DFT results

[DFT (r2SCAN)] KFeNbSe3 in No. 11: cell volume per atom = 24 Å³ per atom